Calculated properties

When an O atom (bonded to 1 In and 2 Ga; 3.20 Å from the defect) at an O vacancy (charge +2; the missing O was bonded to 3 In; nearest metals In at 1.9 Å, In at 2.3 Å, In at 2.3 Å, Ga at 3.0 Å and Ga at 3.5 Å) in amorphous InGaZnO4 (cooled at 3 K/ps) is calculated with LAK on r2SCAN geometries (remark: such values missed their lab check; a learned potential made the glass), the nuclear quadrupole coupling constant C_Q of ¹⁷O is 4.72 MHz.
We ran LAK on r2SCAN geometries on an O atom (bonded to 2 Ga and 1 Zn; 2.65 Å from the defect) at interstitial H (charge -1; as a hydroxyl; nearest metals Ga at 2.6 Å, In at 2.6 Å, Ga at 2.6 Å, In at 2.7 Å and Ga at 3.1 Å) in amorphous In-Ga-Zn oxide (In:Ga:Zn = 2:2:1) (remark: such values missed their lab check; a learned potential made the glass; it may ionize in a larger cell; metals trap two of the electrons, and in HSE06 such forms are almost never as stable as charge +1) and found that its nuclear quadrupole coupling constant C_Q of ¹⁷O is 4.85 MHz.
When an O atom (bonded to 1 In, 1 Ga and 1 Zn; 3.34 Å from the defect) at an O vacancy (charge +2; the missing O was bonded to 1 Ga and 3 Zn; nearest metals Zn at 1.9 Å, Zn at 2.4 Å, Ga at 2.8 Å, Zn at 3.0 Å and Zn at 3.1 Å) in In-Ga-Zn oxide (amorphous, 1:3:6 metal atomic ratio) is calculated with LAK on r2SCAN geometries (remark: such values missed their lab check; a learned potential made the glass), the nuclear quadrupole coupling constant C_Q of ¹⁷O is 4.74 MHz.